DFT-PBEsol predicts that Cd₂SrBa₂ (P3̄m1) (remark: without LO-TO splitting) has a highest optical phonon frequency at Γ of 110 cm⁻¹.